PBE gives the (10-10) surface of 4H-SiC (P63mc) (10.7 Å film, hydrogen-capped) a CBM depth below vacuum of 2.4 eV.
HSE06@PBE gives the (010) face of orthorhombic GaAl2P3 (Imm2) (17.4-Å-thick slab) a CBM depth below vacuum of 4.2 eV.
r2SCAN gives the (110) face of cadmium telluride (18.4-Å-thick slab) a CBM depth below vacuum of 3.9 eV. As measured, CdTe (F-43m) has an electron affinity of 4.4 eV (approximate value).
PBEsol gives the (11-20) face of trigonal ordered Ga0.75Al0.25N (P3m1) (8.0-Å-thick slab) a CBM depth below vacuum of 4.1 eV.
PBEsol+D3(BJ) predicts that a two-dimensional crystal of rhombohedral Sb2SeTe2 (R3m) (3-layer slab) (remark: doubtful) has a CBM depth below vacuum of 4.0 eV.
HSE06@PBE predicts that a two-dimensional crystal of monoclinic BiSb5Se2Te7 (Cm) (thickness 1 layer) (remark: doubtful) has a CBM depth below vacuum of 4.3 eV.
PBE predicts that the (100) face of orthorhombic MgCoO2 (Pmn21) (9.8-Å-thick slab) (remark: not the ground state) has a CBM depth below vacuum of 3.7 eV.
PBE+D3(BJ) predicts that a two-dimensional crystal of rhombohedral ordered WSe0.25S1.75 (R3m) (thickness 1 layer) (remark: doubtful) has a CBM depth below vacuum of 3.8 eV.
HSE06 gives the (11-20) face of trigonal ordered Mg0.5Zn0.5O (P3m1) (4.9-Å-thick slab) a CBM depth below vacuum of 2.9 eV.
WC predicts that a two-dimensional crystal of rhombohedral antimony telluride (R-3m) (2-layer slab) has a CBM depth below vacuum of 4.3 eV.
PBE gives the (001) face of rutile germanium dioxide (P42/mnm) (5.8-Å-thick slab) a CBM depth below vacuum of 5.8 eV.
HSE06@PBE predicts that the (001) surface of alpha-cristobalite SiO2 (P41212) (8.8 Å film) has a CBM depth below vacuum of 4.1 eV. Experiment gives SiO2 (phase not stated) an electron affinity of 0.9 eV.